Relaxed structures from a DFT study of the Zn vacancy at the threading mixed (a+c) dislocation in ZnO (P63mc)

They can include metastable forms and reference structures, such as a clean host or a free molecule. Learned potentials proposed many of the starting structures, and made any amorphous part.

The defect in the dipole's cell (O336Zn335), relaxed in r2SCAN:
671
Lattice="19.4025 -19.5811 2.2742 19.1206 19.5811 -3.3933 0 0 10.4225" pbc="T T T"
O 25.11 9.306 -2.064
O 17.105 12.11 -2.016
O 23.566 12.124 -1.971
O 15.6 14.998 -1.98
O 21.92 9.301 -1.933
O 20.355 12.108 -1.923
O 18.892 14.923 -1.837
O 22.134 14.932 -1.82
Zn 28.492 7.415 -1.706
Zn 13.821 10.29 -1.667
Zn 26.774 10.225 -1.576
O 17.657 17.732 -1.647
O 20.866 17.724 -1.628
Zn 15.423 7.357 -1.512
Zn 15.461 13.082 -1.477
Zn 25.22 7.484 -1.352
Zn 17.031 10.216 -1.425
Zn 23.541 10.261 -1.359
Zn 25.2 13.053 -1.389
Zn 27.03 4.76 -1.275
Zn 18.716 7.422 -1.297
Zn 20.295 10.233 -1.316
Zn 18.717 13.025 -1.307
Zn 21.968 13.046 -1.277
Zn 21.989 7.459 -1.247
Zn 17.242 15.834 -1.213
Zn 35.7 0.932 -1.051
Zn 20.557 4.672 -1.079
Zn 23.818 4.686 -1.097
Zn 20.512 15.834 -1.142
Zn 32.496 1.284 -0.96
Zn 28.938 2.082 -0.951
O 32.63 4.87 -0.896
Zn 19.265 18.631 -0.927
Zn 19.369 1.914 -0.804
Zn 22.571 1.915 -0.795
Zn 25.77 1.938 -0.829
Zn 34.309 3.847 -0.571
Zn 21.334 -0.882 -0.472
Zn 24.527 -0.874 -0.49
Zn 27.705 -0.808 -0.523
O 11.654 1.894 -0.535
O 8.447 1.95 -0.525
O 7.199 4.71 -0.301
Zn 26.63 -3.654 -0.17
Zn 13.014 0.569 -0.216
O 31.716 -4.408 -0.145
O 10.545 4.628 -0.131
O 9.019 7.475 -0.091
Zn 3.628 0.931 0.003
Zn 6.836 0.946 -0.002
Zn 10.024 0.891 -0.006
Zn 17.039 -3.738 0.146
Zn 29.979 -3.384 0.103
O 10.694 10.308 0.056
Zn 28.411 -6.381 0.153
Zn 5.554 3.746 0.223
O 12.308 7.382 0.166
Zn 8.819 3.726 0.296
O 28.334 7.465 0.269
O 13.879 10.292 0.33
O 13.962 4.408 0.355
Zn 7.347 6.547 0.421
O 26.693 10.276 0.393
Zn 31.622 -6.318 0.459
Zn 12.124 3.583 0.513
O 15.484 7.358 0.489
O 15.513 13.111 0.514
O 12.34 -4.732 0.638
O 33.866 -1.726 0.624
Zn 10.59 6.475 0.598
O 25.174 7.478 0.62
O 17.069 10.231 0.564
O 23.508 10.281 0.616
O 25.137 13.11 0.585
Zn 15.588 -6.577 0.678
O 30.175 4.577 0.672
O 26.896 4.717 0.697
Zn 30.018 6.626 0.737
O 18.741 7.407 0.691
O 21.982 7.447 0.732
O 20.299 10.245 0.665
O 18.73 13.058 0.677
O 21.944 13.084 0.701
O 10.746 -7.502 0.815
Zn 33.32 -3.626 0.837
O 17.268 4.554 0.787
Zn 12.234 9.28 0.791
Zn 28.359 9.345 0.846
O 17.264 15.888 0.778
O 20.494 15.887 0.842
O 30.771 -1.414 0.916
O 35.723 1.011 0.934
O 20.562 4.628 0.907
O 23.785 4.649 0.883
Zn 13.83 6.331 0.938
Zn 14.047 -3.942 1.038
O 32.464 1.265 1.044
O 28.991 1.909 1.03
Zn 13.811 12.186 0.955
Zn 15.41 9.264 1.072
O 19.221 18.692 1.053
O 7.607 -7.494 1.214
Zn 12.424 -6.592 1.224
O 9.298 -4.69 1.219
O 16.176 1.729 1.189
O 19.393 1.84 1.182
O 22.609 1.857 1.189
O 25.833 1.872 1.158
Zn 26.824 6.604 1.202
Zn 25.145 9.357 1.177
Zn 17.073 12.107 1.201
Zn 15.559 14.955 1.221
Zn 28.384 3.723 1.307
Zn 17.091 6.478 1.263
Zn 18.669 9.302 1.26
Zn 21.924 9.332 1.299
Zn 20.341 12.11 1.306
Zn 23.573 12.136 1.266
Zn 10.84 -9.347 1.432
Zn 35.492 -0.918 1.359
Zn 15.592 3.636 1.361
O 34.362 3.896 1.383
Zn 20.368 6.531 1.399
Zn 23.61 6.546 1.371
Zn 18.868 14.896 1.384
Zn 22.117 14.915 1.411
O 6.203 -4.642 1.478
O 11.332 -1.943 1.517
O 21.36 -0.951 1.512
O 24.572 -0.941 1.493
O 27.766 -0.942 1.467
Zn 32.427 -0.711 1.519
O 14.934 -1.355 1.558
O 18.137 -1.009 1.565
Zn 18.92 3.736 1.571
Zn 22.187 3.747 1.618
Zn 25.388 3.758 1.574
Zn 17.615 17.671 1.577
Zn 20.834 17.687 1.6
Zn 9.258 -6.574 1.718
O 4.958 -1.83 1.741
O 8.163 -1.818 1.655
O 12.969 0.596 1.739
Zn 34.185 1.953 1.692
Zn 10.947 -3.832 1.767
O 26.621 -3.756 1.829
O 23.361 -3.743 1.79
Zn 30.774 1.886 1.783
O 30.996 4.043 1.826
O 23.313 -14.881 1.932
O 20.142 -3.751 1.864
Zn 17.833 0.916 1.935
Zn 21.012 0.954 1.919
Zn 24.231 0.961 1.899
Zn 27.467 0.955 1.865
O 20.058 -14.892 1.992
O 21.9 -6.543 2.03
O 25.143 -6.537 2.012
O 3.655 0.97 1.985
O 6.867 0.993 1.979
O 10.043 0.962 1.967
O 21.864 -12.118 2.085
O 25.124 -12.099 2.067
O 23.554 -9.326 2.089
O 26.82 -9.313 2.136
O 28.408 -6.522 2.142
O 16.974 -3.869 2.108
O 29.938 -3.791 2.124
Zn 7.823 -3.708 2.092
Zn 14.854 0.646 2.108
O 16.825 -14.841 2.165
O 18.64 -12.101 2.241
O 20.321 -9.345 2.19
O 18.689 -6.587 2.218
Zn 4.629 -3.719 2.226
Zn 26.182 -1.856 2.206
Zn 22.979 -1.845 2.226
Zn 29.401 -1.832 2.21
O 5.582 3.792 2.209
Zn 19.81 -18.673 2.299
Zn 19.778 -1.852 2.281
Zn 13.057 -1.454 2.337
Zn 9.825 -0.965 2.342
O 8.863 3.791 2.288
Zn 32.845 4.72 2.262
Zn 16.594 -1.959 2.372
Zn 6.58 -0.912 2.42
O 7.371 6.586 2.405
Zn 21.706 -15.863 2.507
O 17.095 -9.328 2.459
O 31.694 -6.368 2.462
Zn 21.774 -4.642 2.528
Zn 24.989 -4.629 2.506
Zn 3.355 -0.929 2.458
O 12.206 3.685 2.518
Zn 18.463 -15.876 2.599
O 15.415 -12.067 2.553
O 15.49 -6.529 2.642
Zn 28.249 -4.609 2.633
O 10.632 6.511 2.587
Zn 20.28 -13.078 2.733
Zn 23.506 -13.054 2.654
Zn 25.186 -10.238 2.723
Zn 23.533 -7.444 2.673
Zn 26.767 -7.423 2.72
Zn 18.637 -4.689 2.704
Zn 11.728 1.75 2.683
Zn 2.05 1.863 2.696
Zn 5.265 1.892 2.684
Zn 8.482 1.883 2.706
O 29.845 6.637 2.68
Zn 21.965 -10.269 2.753
Zn 28.433 -10.226 2.83
Zn 20.346 -7.474 2.783
O 33.399 -3.578 2.849
O 12.275 9.284 2.789
O 28.261 9.342 2.82
Zn 17.081 -13.048 2.939
Zn 18.759 -10.265 2.932
O 13.907 -9.284 2.891
Zn 30.032 -7.361 2.914
O 13.847 -3.655 2.886
Zn 7.215 4.682 2.921
O 13.885 6.329 2.943
Zn 31.595 -4.441 3.037
O 13.862 12.187 2.958
O 12.247 -12.002 3.103
Zn 17.161 -7.468 3.076
Zn 10.525 4.588 3.079
Zn 8.994 7.475 3.126
O 15.45 9.246 3.07
O 25.097 9.317 3.148
O 12.327 -6.491 3.192
Zn 15.509 -4.641 3.195
O 26.741 6.516 3.174
O 18.687 9.281 3.245
O 17.106 12.108 3.194
O 23.56 12.13 3.24
O 15.603 14.994 3.226
Zn 15.573 -10.251 3.278
O 35.431 -0.856 3.338
O 28.361 3.715 3.257
O 17.126 6.437 3.254
O 23.565 6.489 3.348
O 21.912 9.304 3.277
Zn 10.65 10.329 3.266
O 20.352 12.11 3.288
Zn 13.909 -13.015 3.369
O 10.72 -9.263 3.395
O 15.657 3.558 3.369
Zn 29.908 4.875 3.419
O 20.364 6.485 3.381
Zn 12.24 7.378 3.374
O 18.89 14.923 3.373
O 22.132 14.934 3.391
Zn 14.006 -7.446 3.548
O 32.346 -0.605 3.479
O 25.335 3.684 3.549
Zn 13.846 4.409 3.534
Zn 13.819 10.284 3.548
O 18.929 3.67 3.563
O 22.157 3.676 3.601
Zn 28.359 7.555 3.577
Zn 26.737 10.272 3.643
O 17.638 17.73 3.562
O 20.859 17.724 3.583
O 9.161 -6.49 3.685
O 10.805 -3.692 3.731
O 30.675 1.554 3.731
O 34.233 2.069 3.657
Zn 15.42 7.355 3.701
Zn 15.464 13.078 3.734
Zn 12.41 -10.181 3.775
Zn 33.777 -1.859 3.82
O 27.404 0.933 3.842
Zn 25.176 7.493 3.849
Zn 17.029 10.216 3.786
Zn 25.185 13.071 3.824
Zn 12.515 -4.657 3.89
O 17.794 0.846 3.913
O 20.968 0.879 3.9
O 24.168 0.879 3.879
Zn 18.709 7.423 3.915
Zn 20.288 10.236 3.896
Zn 23.526 10.269 3.855
Zn 18.715 13.026 3.905
Zn 21.962 13.05 3.935
Zn 17.225 4.61 3.996
Zn 26.912 4.755 4.039
Zn 21.971 7.464 3.967
Zn 17.243 15.831 4.004
Zn 10.839 -7.431 4.063
O 7.731 -3.624 4.064
O 14.777 0.593 4.069
Zn 20.537 4.672 4.136
Zn 23.757 4.695 4.133
Zn 20.51 15.834 4.071
O 4.575 -3.656 4.205
O 22.926 -1.913 4.206
O 26.122 -1.919 4.187
O 29.322 -1.834 4.17
Zn 35.746 0.904 4.174
Zn 32.614 1.216 4.21
O 19.832 -18.624 4.282
O 19.726 -1.923 4.26
O 12.968 -1.313 4.302
O 9.733 -0.87 4.329
Zn 28.892 2.141 4.332
O 32.748 4.683 4.262
Zn 19.253 18.628 4.282
O 16.596 -2.085 4.35
O 3.302 -0.868 4.438
O 6.507 -0.837 4.401
Zn 30.622 -0.437 4.429
Zn 16.159 1.864 4.399
Zn 19.369 1.911 4.405
Zn 22.574 1.906 4.414
Zn 25.77 1.921 4.364
O 21.726 -15.818 4.488
Zn 7.646 -7.465 4.451
Zn 9.328 -4.704 4.465
O 21.716 -4.685 4.504
O 24.964 -4.663 4.492
O 18.484 -15.817 4.575
O 23.514 -13.016 4.633
O 28.278 -4.592 4.637
Zn 34.508 3.773 4.573
O 20.268 -13.036 4.707
O 21.945 -10.248 4.727
O 25.197 -10.213 4.706
O 23.514 -7.448 4.65
O 26.793 -7.409 4.71
Zn 6.197 -4.654 4.715
O 18.541 -4.746 4.673
Zn 21.335 -0.885 4.74
Zn 24.533 -0.888 4.723
Zn 27.68 -0.84 4.686
O 2.014 1.917 4.675
O 5.227 1.948 4.664
O 11.653 1.895 4.677
O 8.448 1.951 4.686
O 28.464 -10.208 4.821
O 20.289 -7.484 4.753
Zn 11.251 -2.059 4.757
Zn 14.9 -1.283 4.785
Zn 18.117 -0.901 4.788
O 17.048 -12.999 4.908
O 18.712 -10.25 4.901
O 30.079 -7.356 4.92
Zn 8.123 -1.863 4.884
O 7.206 4.714 4.909
Zn 18.248 -17.726 5.029
O 17.071 -7.495 5.044
Zn 23.34 -3.683 5.021
Zn 4.926 -1.863 4.97
Zn 13.011 0.568 4.992
O 15.35 -4.745 5.149
O 31.713 -4.422 5.065
Zn 20.145 -3.674 5.098
Zn 26.58 -3.664 5.07
O 10.547 4.632 5.081
O 9.022 7.485 5.12
Zn 20.13 -14.932 5.22
Zn 23.354 -14.911 5.161
O 15.499 -10.247 5.245
Zn 25.133 -6.484 5.241
Zn 29.887 -3.569 5.203
Zn 3.637 0.926 5.214
Zn 6.839 0.944 5.21
Zn 10.024 0.89 5.205
O 13.83 -12.957 5.347
Zn 21.905 -12.123 5.321
Zn 25.135 -12.096 5.297
Zn 23.568 -9.299 5.324
Zn 21.912 -6.493 5.265
O 29.933 4.783 5.335
O 10.695 10.327 5.264
Zn 16.95 -14.9 5.372
Zn 20.365 -9.324 5.43
Zn 26.81 -9.275 5.367
Zn 28.381 -6.425 5.386
Zn 17.039 -3.732 5.359
Zn 5.564 3.746 5.434
O 12.308 7.39 5.378
Zn 18.713 -12.124 5.477
O 13.9 -7.484 5.511
Zn 18.735 -6.532 5.463
Zn 8.823 3.727 5.508
Zn 31.593 3.814 5.528
O 28.341 7.521 5.535
O 13.874 10.306 5.544
O 13.963 4.411 5.566
Zn 7.352 6.551 5.633
O 26.694 10.288 5.614
O 12.315 -10.202 5.738
Zn 17.177 -9.336 5.703
Zn 31.622 -6.336 5.674
Zn 12.125 3.585 5.725
O 15.484 7.363 5.701
O 15.512 13.115 5.724
Zn 15.547 -12.117 5.799
O 33.814 -1.736 5.814
Zn 10.591 6.479 5.809
O 25.168 7.48 5.818
O 17.068 10.233 5.776
O 23.509 10.282 5.829
O 25.135 13.115 5.799
Zn 15.587 -6.556 5.887
O 12.353 -4.705 5.853
O 18.742 7.407 5.903
O 21.985 7.446 5.945
O 20.299 10.245 5.877
O 18.729 13.059 5.889
O 21.943 13.084 5.913
O 10.742 -7.461 6.028
O 17.268 4.555 6
O 26.993 4.7 6.002
Zn 30.018 6.618 5.978
Zn 12.231 9.289 6.004
O 17.266 15.893 5.994
Zn 14.019 -9.319 6.14
Zn 33.329 -3.655 6.055
O 20.567 4.628 6.122
O 23.801 4.655 6.108
Zn 13.829 6.335 6.149
Zn 28.367 9.393 6.097
O 20.494 15.889 6.055
O 35.741 1.004 6.155
O 32.602 1.31 6.15
Zn 13.802 12.205 6.166
Zn 14.055 -3.895 6.258
O 25.792 1.872 6.341
O 28.96 2.068 6.288
Zn 15.406 9.271 6.284
O 19.23 18.699 6.261
Zn 12.425 -12.022 6.378
O 7.594 -7.46 6.42
Zn 12.428 -6.567 6.434
O 9.295 -4.672 6.43
O 30.595 -0.497 6.37
O 16.175 1.726 6.401
O 19.388 1.839 6.392
O 22.598 1.857 6.397
Zn 26.819 6.611 6.397
Zn 25.146 9.355 6.39
Zn 17.071 12.109 6.414
Zn 15.561 14.956 6.442
O 34.494 3.882 6.536
Zn 17.09 6.48 6.475
Zn 18.667 9.303 6.472
Zn 21.925 9.332 6.513
Zn 20.339 12.111 6.519
Zn 23.572 12.137 6.479
Zn 10.812 -9.306 6.636
O 27.68 -0.876 6.641
Zn 35.469 -0.921 6.56
Zn 15.593 3.635 6.574
Zn 20.369 6.532 6.612
Zn 23.615 6.551 6.596
Zn 18.868 14.898 6.597
Zn 22.117 14.916 6.623
O 6.198 -4.629 6.688
O 11.328 -1.933 6.728
O 21.352 -0.953 6.724
O 24.555 -0.942 6.703
Zn 32.488 -0.656 6.729
Zn 28.696 3.967 6.699
O 14.924 -1.375 6.765
O 18.129 -1.013 6.778
Zn 18.922 3.737 6.784
Zn 22.198 3.749 6.83
Zn 25.433 3.76 6.762
Zn 17.627 17.682 6.79
Zn 20.837 17.692 6.811
Zn 9.248 -6.553 6.932
O 8.159 -1.81 6.866
O 12.971 0.598 6.949
O 18.219 -17.664 7.005
Zn 10.947 -3.822 6.977
O 23.367 -3.744 7.006
O 4.953 -1.825 6.952
Zn 27.457 1.033 7.037
Zn 30.736 1.512 7.027
Zn 34.215 1.976 6.963
O 23.33 -14.876 7.141
O 20.143 -3.755 7.078
O 26.645 -3.722 7.062
Zn 17.831 0.914 7.147
Zn 21.006 0.954 7.129
Zn 24.221 0.961 7.112
O 20.099 -14.888 7.195
O 21.904 -6.542 7.241
O 25.153 -6.523 7.222
O 29.989 -3.627 7.202
O 3.658 0.97 7.196
O 6.867 0.996 7.19
O 10.044 0.966 7.178
O 16.926 -14.827 7.339
O 21.878 -12.112 7.296
O 25.134 -12.087 7.28
O 23.562 -9.318 7.301
O 16.974 -3.874 7.32
Zn 7.817 -3.699 7.304
Zn 29.374 -1.699 7.286
Zn 14.855 0.641 7.318
O 18.659 -12.098 7.446
O 20.328 -9.343 7.4
O 26.832 -9.283 7.353
O 18.69 -6.592 7.431
O 28.43 -6.439 7.374
Zn 4.623 -3.711 7.439
Zn 22.971 -1.848 7.438
O 31.466 3.533 7.385
O 5.589 3.792 7.42
Zn 19.831 -18.685 7.511
Zn 19.773 -1.855 7.492
Zn 26.175 -1.825 7.451
O 8.866 3.793 7.499
Zn 16.589 -1.965 7.588
Zn 13.047 -1.438 7.552
Zn 9.82 -0.959 7.554
Zn 6.574 -0.907 7.632
Zn 33.081 4.67 7.626
O 7.376 6.588 7.617
Zn 21.732 -15.867 7.718
O 17.095 -9.342 7.672
O 31.684 -6.325 7.676
Zn 21.779 -4.642 7.741
Zn 25.011 -4.616 7.719
Zn 3.347 -0.927 7.668
O 12.209 3.686 7.729
Zn 18.527 -15.886 7.806
O 15.438 -12.107 7.766
O 10.634 6.512 7.798
Zn 20.296 -13.076 7.942
Zn 23.517 -13.049 7.865
Zn 25.199 -10.223 7.935
Zn 23.544 -7.435 7.884
Zn 26.792 -7.383 7.933
O 15.493 -6.541 7.852
Zn 18.637 -4.694 7.917
Zn 28.333 -4.497 7.872
Zn 11.729 1.752 7.895
Zn 2.054 1.863 7.909
Zn 5.265 1.894 7.896
Zn 8.482 1.886 7.917
O 29.979 6.369 7.947
Zn 21.973 -10.264 7.964
Zn 28.437 -10.217 8.043
Zn 20.35 -7.473 7.994
O 12.277 9.286 8
Zn 18.767 -10.266 8.141
O 13.918 -9.298 8.105
Zn 30.033 -7.345 8.129
O 13.854 -3.66 8.116
O 33.411 -3.569 8.059
Zn 7.219 4.685 8.134
O 28.305 9.262 8.061
Zn 17.119 -13.055 8.166
O 13.888 6.33 8.153
O 13.863 12.191 8.165
O 12.298 -12.038 8.332
Zn 17.162 -7.481 8.286
Zn 31.588 -4.395 8.253
Zn 10.527 4.59 8.291
Zn 8.998 7.48 8.338
O 15.452 9.248 8.28
O 12.336 -6.497 8.404
Zn 15.51 -4.655 8.405
O 26.772 6.528 8.36
Zn 13.939 -13.084 8.537
Zn 15.575 -10.279 8.486
O 35.462 -0.839 8.535
O 17.131 6.438 8.465
O 18.69 9.281 8.457
Zn 10.653 10.335 8.481
O 10.739 -9.271 8.604
O 15.661 3.559 8.582
O 20.375 6.487 8.593
O 23.593 6.492 8.57
Zn 12.242 7.38 8.585
O 32.454 -0.592 8.677
O 25.42 3.696 8.741
O 28.737 3.892 8.703
Zn 13.849 4.41 8.746
Zn 14.01 -7.459 8.76
O 18.941 3.674 8.775
O 22.189 3.688 8.814
O 9.168 -6.492 8.901
O 10.807 -3.691 8.942
O 34.152 2.105 8.943
Zn 30.624 4.597 8.865
Zn 12.422 -10.205 8.986
O 27.383 0.971 9.031
O 30.594 1.258 8.992
Zn 12.513 -4.663 9.098
Zn 33.831 -1.857 9.058
O 17.796 0.846 9.125
O 20.971 0.885 9.111
O 24.171 0.899 9.098
O 29.201 -1.847 9.222
Zn 17.233 4.61 9.206
Zn 10.848 -7.435 9.272
O 7.733 -3.624 9.277
O 14.78 0.589 9.278
O 4.574 -3.653 9.417
O 22.927 -1.908 9.418
O 26.123 -1.89 9.428
O 19.843 -18.631 9.493
O 19.727 -1.922 9.471
O 12.967 -1.311 9.515
O 9.733 -0.87 9.542
O 16.595 -2.088 9.564
O 3.304 -0.864 9.649
O 6.508 -0.836 9.613
Zn 30.675 -0.65 9.56
Zn 16.159 1.863 9.61
O 21.743 -15.821 9.7
Zn 7.644 -7.451 9.67
Zn 9.331 -4.704 9.678
O 21.727 -4.679 9.716
O 24.991 -4.649 9.703
O 18.528 -15.823 9.785
O 23.523 -13.012 9.844
O 20.284 -13.035 9.918
O 21.953 -10.242 9.939
O 25.207 -10.203 9.916
O 23.526 -7.439 9.862
O 26.813 -7.385 9.919
O 18.546 -4.745 9.884
Zn 6.196 -4.648 9.929
O 28.37 -4.532 9.869
O 2.002 1.92 9.888
O 5.223 1.948 9.876
O 28.468 -10.204 10.032
O 20.295 -7.479 9.964
Zn 11.251 -2.06 9.969
Zn 14.897 -1.289 10.002
Zn 18.116 -0.902 9.999
O 17.082 -13.003 10.133
O 18.722 -10.246 10.111
O 30.091 -7.356 10.127
Zn 8.123 -1.862 10.096
Zn 18.261 -17.729 10.239
Zn 23.357 -3.679 10.227
Zn 4.926 -1.859 10.182
O 17.077 -7.501 10.253
Zn 20.15 -3.674 10.307
Zn 20.158 -14.928 10.44
Zn 23.366 -14.907 10.375
O 15.358 -4.765 10.361
O 13.891 -13.027 10.501
Zn 21.917 -12.116 10.533
Zn 25.142 -12.087 10.507
O 15.508 -10.257 10.452
Zn 23.576 -9.291 10.533
Zn 21.919 -6.488 10.476
Zn 25.148 -6.471 10.452
Zn 17.02 -14.898 10.62
Zn 20.373 -9.318 10.642
Zn 26.82 -9.256 10.572
Zn 18.737 -12.114 10.694
O 13.899 -7.507 10.725
Zn 18.738 -6.533 10.673
Zn 17.181 -9.341 10.913
Zn 15.557 -12.127 11.004
O 12.328 -10.271 10.951
Zn 14.017 -9.348 11.348
Zn 12.467 -12.113 11.552
O 18.193 -17.655 12.215
